First-principles data

Sn2SSeTe2 (C2/m, #12) | GGA-PBE | formation enthalpy: -0.20 eV per atom
CaAgOF (P4/nmm) | GGA-PBE | formation enthalpy: -1.95 eV per atom
SiTa (I-4m2, #119) | GGA-PBE | formation enthalpy: 0.15 eV per atom
Tl4PtNiH4 (P4/mmm) | GGA-PBEsol | formation enthalpy: 0.16 eV per atom
WMoS2Se2 (P-6m2, #187) | r²SCAN (remark: doubtful: it includes the strain energy of another functional's geometry) | formation enthalpy: -0.82 eV per atom
Ga2AlP3 (Cm, #8) | PBE+D3 (remark: doubtful: it includes the strain energy of another functional's geometry) | formation enthalpy: -0.50 eV per atom
NbTi2SnO8 (Imm2, #44) | SevenNet-0 (machine-learned potential) | formation enthalpy: -2.55 eV per atom
TaGeSi (Cm, #8) | r²SCAN (remark: doubtful: it includes the strain energy of another functional's geometry) | formation enthalpy: -0.23 eV per atom